Simulation summary

According to r²SCAN+rVV10, YZrSb (space group I4/mmm) (element: F) has an unsigned volume change on fluorine uptake, per atom taken up of 5.7 Å3.